With r2SCAN-L, we obtain for ThSi2-type YSi2 (I41/amd) a mean density of states in a window of roughly ±0.4 eV centred on EF of 0.418 states/eV per atom.